1. Pd<sub>3</sub>S<sub>2</sub> (10-11) surface in R32: RPBE surface formation energy 0.32 J m-2
2. BaAg2SiS4 in I222, (010) surface: r2SCAN+rVV10 VBM depth below vacuum 5.26 eV
3. InAu<sub>2</sub>Mg<sub>7</sub> (105) surface in I4/mmm: r²SCAN surface formation energy 0.85 J m-2
4. rutile SnO<sub>2</sub> (110) surface: r2SCAN+rVV10 semilocal ionization energy 8.29 eV, χ (semilocal DFT) 6.47 eV; vs observed: SnO2 (P42/mnm): ionisation energy = 8.6 eV, electron affinity = 4.5 eV
5. TiGeSi (010) surface in Cmcm: RPBE RPBE E<sub>ads</sub>(H<sub>2</sub>O, molecular) -0.06 eV
6. Bi<sub>2</sub>LuO<sub>4</sub>Cl in P4/mmm: HSE theoretical energy gap 2.46 eV
7. 6H-perovskite Ir<sub>2</sub>ZnBa<sub>3</sub>O<sub>9</sub> (10-10) surface: RPBE oxygen adsorption energy calculated with the RPBE functional 2.839 eV, OOH adsorption energy (RPBE) 3.36 eV, ΔE(*O) − ΔE(*OOH) (GGA-RPBE) -0.52 eV
8. AuPd<sub>4</sub>B (31-2) surface in C2/m: r²SCAN work function 5.04 eV
9. TaLi<sub>5</sub>O<sub>5</sub> in C2/m, Rh at the Ta position: the study of a defect (r2SCAN, against HSE06's band edges) energy of formation of the defect with the Fermi energy at the gap centre, in the growth limit that favours it -0.21 eV
10. Al<sub>4</sub>Zr<sub>5</sub> (10-10) surface in P6<sub>3</sub>/mcm: r²SCAN H adsorption energy (r2SCAN) -1.32 eV
11. Ir<sub>3</sub>MnCa<sub>2</sub> in R-3m: r²SCAN elastic shear modulus 53 GPa, E 141 GPa
12. SnNa<sub>3</sub>F<sub>7</sub> in Cm: r2SCAN+rVV10 net magnetic moment μ 0.00 μB per atom
13. InTe<sub>3</sub> in Cmcm: rev-vdW-DF2 mass density 6.68 g/cc, decomposition energy (negative if stable) 34 meV atom⁻¹, N(E<sub>F</sub>) 0.45 per eV per atom
14. LaMg6Zn4 in P-6m2, (30-31) surface: r²SCAN surface formation energy 1.01 J m-2
15. AlIrV<sub>6</sub> (111) surface in Pm-3: r²SCAN surface formation energy 2.94 J m-2
16. Zn<sub>2</sub>CdO<sub>3</sub> in Cmc2<sub>1</sub>: r²SCAN electron density-of-states effective mass 0.14 m₀, hole DOS mass 2.58 m₀, minimum energy separation to the next conduction band for states near the CBM 4.28 eV, electron effective mass in the lightest direction 0.15 m₀, electron effective mass in the heaviest direction 0.16 m₀, energy separation between the CBM and the opposite-spin conduction band edge 0.00 eV
17. Ta2Ge in Pnma: DFT-LDA volume per atom 16.2 Å^3/atom
18. ReNb<sub>3</sub>In<sub>4</sub>Bi<sub>8</sub>O<sub>28</sub> in P1: r²SCAN volume per atom 14.4 Å^3/atom
19. NiTa<sub>4</sub>Ge in P4/mcc: r²SCAN minimum anti-site pair energy -0.53 eV
20. La4Ni3Sn8 in Pmm2: r2SCAN+rVV10 mass density 7.59 g/cc, decomposition energy (negative if stable) 0 meV atom⁻¹, cohesive energy per atom 4.70 eV atom⁻¹, N(E<sub>F</sub>) 0.45 per eV per atom
21. ordered Ta<sub>0.875</sub>Nb<sub>0.125</sub> (001) surface in I4/mmm: r²SCAN surface formation energy 2.60 J m-2
22. Hg<sub>2</sub>GeSiP<sub>4</sub> in I-4: HSE volume per atom 21.7 Å^3/atom
23. ScBi<sub>15</sub>O<sub>24</sub> in P1: r2SCANh net magnetic moment μ 0.00 μB per atom
24. Al<sub>18</sub>Cu<sub>18</sub>Cr<sub>17</sub> in P4mm, spin-restricted: r²SCAN volume per atom 12.5 Å^3/atom
25. Al<sub>8</sub>GaIn<sub>3</sub>P<sub>12</sub> in P1: r²SCAN volume per atom 21.6 Å^3/atom
26. Fe11Pt5 in P4/mmm: r²SCAN minimum anti-site pair energy -0.19 eV
27. Zr<sub>2</sub>SrO<sub>5</sub> (201) surface in Pnma: r²SCAN surface formation energy 0.91 J m-2
28. BaMn2Ge2 in I4/mmm, (001) surface: r²SCAN ΔE<sub>ads</sub> of undissociated NH<sub>3</sub> at the r²SCAN level -0.63 eV
29. MgIn2GeN4 in I-42m: evGW0 theoretical energy gap 2.19 eV
30. Tb2FeCo3 in R-3m, (01-12) surface: r²SCAN surface formation energy 1.65 J m-2
31. SnCsS<sub>3</sub> in P-1, start: r²SCAN: G₀W₀@r2SCAN G0W0-corrected r2SCAN minimum direct band gap 3.52 eV, direct QP gap minus fundamental QP gap (G_0W_0 from r2SCAN) 0.10 eV; vs observed: band gap = 2.44 eV (triclinic)
32. Pd2Te in Pnma, (210) surface: r2SCAN+rVV10 surface formation energy 0.72 J m-2